We ran DFT-r2SCAN on monoclinic AlAs7Ga5In2Sb in Pm and found that its mixing enthalpy with respect to Pm In3Ga5As7Sb and Pm Al3Ga5As7Sb is 8.448 meV per atom.